| formula | case | functional | remark | segregation energy from the sixth atomic layer to the top atomic layer (a site that bears an adatom) (negative if favourable) [eV] | segregation energy from the sixth atomic layer to the top atomic layer (a threefold site) (negative if favourable) [eV] | segregation energy from the sixth atomic layer to the second atomic layer (negative if favourable) [eV] | segregation energy from the sixth atomic layer to the third atomic layer (negative if favourable) [eV] |
|---|---|---|---|---|---|---|---|
| clean Si(111) 2×2 surface with Si adatoms | neutral S atom on Si's site, A = 1.54 nm² per surface cell | HSE06-D3(BJ)//r²SCAN+rVV10 | r2SCAN+rVV10 missed its lab check; includes a rearrangement of the surface; its electronic state is in doubt | -1.72 | -2.15 | -1.14 | -0.80 |